| Formula | Case | Method | Remark | Initial-state part of the Ge 3d5/2 shift (relative to the substrate's own line) [eV] |
|---|---|---|---|---|
| bare Ge(100), with buckled dimers (p(2×2)) | Ge atom (in Cl2Ge; bonded to 2 Cl, and to Ge of the surface) of reacted GeCl4 (split into Cl2Ge (on Ge) and 2 × Cl (on Ge)), coverage 0.78 per nm² | r²SCAN ΔSCF on r²SCAN+rVV10 geometries | its lab check passed, but had no case like this; a 3p hole stands in for the 3d one; other products may be lower | 0.90 |